Calculated properties

## Ca2Pt2Si (C2/c)
r2SCAN results
daylight transmittance of a 10 nm film: 32 %